Calculated properties

ScW2N5 in Cm, no. 8 by r²SCAN => net magnetization 0.0 Bohr magnetons per atom
MgAl2SiO6 in P2_12_12_1, no. 19 by r²SCAN => calculated bandgap 5.5 eV
Li8Mn3Sn4O15 in Cm by r²SCAN+U => bulk modulus 96 GPa
α-tetraphosphorus pentasulfide by HSE06 => calculated smallest direct gap 3.23 eV